We ran Boltzmann equation in the hybrid HSE06 on Ba2YInTe5 in Cmc21 (temperature: 800) and found that its HSE06 mean relative line width of the phonon modes at 800 K from the Peierls-Boltzmann equation is 7.50 %.